Computed values

* Si2H6* + Cl* → SiH3SiH2* + HCl* on Ir(111) (7.8 Cl/nm² precoverage), slab area 1.03 × 10⁻¹⁴ cm² per cell: r2SCAN+rVV10//rev-vdW-DF2 (remark: the same calculation in rev-vdW-DF2 missed its lab check on clean surfaces' barriers; a bond is so stretched that an adsorbate may be little more than its pieces; the layer rearranges into a higher form than its reference, and a lower one may exist; the search may have missed a lower arrangement of the layer; no saddle was found on the path) peak energy of the proposed pathway relative to the adsorbed products at infinite separation 1.47 eV